{"compound": "(11-28) symmetric tilt boundary about the [1-100] axis in hexagonal close-packed Ru", "method": "PBEsol", "remark": "the same calculation in r2SCAN missed its lab check", "grain boundary energy [J/m²]": 2.265}
{"compound": "symmetric Σ13 (510) [001] tilt boundary in face-centered cubic silver", "method": "r2SCAN", "remark": "this method missed its lab check", "grain boundary energy [J/m²]": 0.545, "excess volume per area [Å]": 0.30}
{"compound": "diamond-cubic C Σ3 (771)/(113)[1-10] ATGB", "method": "r2SCAN", "remark": "not checked against measurements; a lower structure may exist; may depend on the cell's size", "grain boundary energy [J/m²]": 2.228, "excess volume per area [Å]": 0.16}
{"compound": "C11b MoSi2 (-1 1 -8)/(7 1 2) 65° asymmetric grain boundary", "method": "RPBE", "remark": "not checked against measurements", "grain boundary energy [J/m²]": 2.04}
{"compound": "Σ51 (551)[1-10] symmetric tilt grain boundary in fluorite CoSi2", "method": "RPBE", "remark": "not checked against measurements; may include another fault beside the boundary; a lower structure may exist; may depend on the cell's size", "grain boundary energy [J/m²]": 0.805}
{"compound": "asymmetric 43.2° grain boundary (5 -8 4)/(-10 -2 1) (Σ35) in CsCl-type IrAl", "method": "r2SCAN", "remark": "not checked against measurements", "grain boundary energy [J/m²]": 1.61}
{"compound": "Σ41 (443)[1-10] symmetric tilt grain boundary in bcc W", "method": "r2SCAN", "remark": "this method missed its lab check", "grain boundary energy [J/m²]": 2.781, "excess volume per area [Å]": 0.31}
{"compound": "Σ53 (6-41)[11-2] symmetric tilt grain boundary in fcc Ir", "method": "r2SCAN", "remark": "this method missed its lab check", "grain boundary energy [J/m²]": 1.834, "excess volume per area [Å]": 0.37}